Computed values

Al3BN4 in P-42m, neutral H interstitial, under +2.4% of biaxial strain in the (001) plane, 32-atom cell, from the pure elements
functional: PBEsol
formation energy E_f: 1.2 eV

Sc6InN7 in R-3m, neutral N vacancy (site 3 of 4), 42-atom cell, from the pure elements
functional: PET-OMat-S (machine-learned potential)
formation energy E_f: 3.5 eV

Pb2ZrTiO6 (lead zirconate titanate 50/50) in Pmm2, neutral V_Pb defect, 30-atom host supercell, chemical potentials taken from the elemental phases
functional: PBEsol
formation energy E_f: 3.8 eV

C3 Hf2 N1 Zr2 in R-3m, neutral V_N defect, 32-atom host supercell, chemical potentials taken from the elemental phases
functional: MACE-MPA-0 (machine-learned potential)
formation energy E_f: 3.6 eV

Al1 B4 N1 Sb4 in Cm, neutral Li_i defect, 30-atom host supercell, chemical potentials taken from the elemental phases
functional: revTPSS
remark: doubtful: it includes the strain energy of another functional's geometry
formation energy E_f: 0.0 eV

Mg2SiGeO6 in Cm, neutral O interstitial, 30-atom cell, from the pure elements
functional: MACE-MPA-0 (machine-learned potential)
formation energy E_f: 0.9 eV

Al1 Ga5 N5 P1 in R3, neutral P_N defect (site 3 of 3), 24-atom host supercell, chemical potentials taken from the elemental phases
functional: LDA
remark: doubtful: it includes the strain energy of another functional's geometry
formation energy E_f: 2.5 eV

NiTi in P21/m, neutral Ni vacancy, under -1.5% of biaxial strain in the (010) plane, 24-atom cell, Ti-rich
functional: PBE
formation energy E_f: 1.2 eV

GeS in R3m, neutral Ge-on-S antisite, 32-atom cell, Ge-rich
functional: AM05
remark: doubtful: it includes the strain energy of another functional's geometry
formation energy E_f: 1.1 eV

barium niobium titanium oxide (Ba2NbTiO6) in P4/mmm, neutral V_O defect (next to 2 Nb), 30-atom host supercell, chemical potentials taken from the elemental phases
functional: MACE-MPA-0 (machine-learned potential)
formation energy E_f: 6.1 eV

Bi1 Sb3 Se6, neutral V_Se defect (site 4 of 6) in a sheet, 20-atom host supercell, chemical potentials taken from the elemental phases
functional: PET-OMat-S (machine-learned potential)
formation energy E_f: 1.8 eV

S3 Se1 Zr2 in P3m1, neutral Se_S defect (site 2 of 3), 24-atom host supercell, chemical potentials taken from the elemental phases
functional: PET-OMat-S (machine-learned potential)
remark: doubtful: it includes the strain energy of another functional's geometry
formation energy E_f: 0.4 eV